K2SrTa2O7 in I4/mmm was studied in DFT-r2SCAN, where its high-frequency dielectric constant ε_∞ (r2SCAN) equals 3.84.

Cd5OS4 in I-4, tetragonal was studied in DFT-r2SCAN, where its high-frequency dielectric constant ε_∞ (r2SCAN) equals 5.73.

CuAlOS in P4/nmm, tetragonal was studied in DFT-HSE06, where its calculated band gap equals 1.60 eV.

Within DD-r2SCANH with spin-orbit coupling, SrMg2P2 in P-3m1 is found to have a calculated band gap of 2.48 eV.

Within DFT-r2SCAN, Na2ZnSiSe4(100) surface in I-4, tetragonal is found to have an adsorption energy of intact H2 (r²SCAN) of -0.09 eV.

Zr6CoAs2 in P-62m was studied in DFT-r2SCAN, where its volumetric mass density equals 7.21 g/cm^3, its E_hull (compound itself excluded from the hull) equals 11 meV per atom, its cohesive energy per atom equals 5.74 eV/atom and its Fermi-level density of states equals 0.78 per eV per atom.

Interstitial B (B_{i}) in ZrGe2 in Cmcm, orthorhombic was studied in DFT-r2SCAN, where its binding energy (BE) of one additional B atom equals -2.41 eV, its excess volume of the cell with one added B atom over the pristine cell equals 13.1 Å³ and its total magnetic moment of the cell with one extra B atom relative to the pristine cell equals 0.00 Bohr magnetons.

Ag2BeSiSe4 in Pc, monoclinic was studied in the study of doping limits (r2SCAN, against HSE06's band edges), where its p-type pinning energy relative to the VBM equals 0.05 eV and its n-type dopability limit below the conduction-band minimum (CBM) equals 1.137 eV.